Calculated properties

Formula	Space group	Theory	Remark	Energy of mixing from Ba2ZrTiO6 and Sr2ZrTiO6 in the Fm-3m structure [meV/atom]
cubic TiZrSrBaO$_{6}$	F-43m, #216	SCAN	doubtful: it includes the strain energy of another functional's geometry	5.701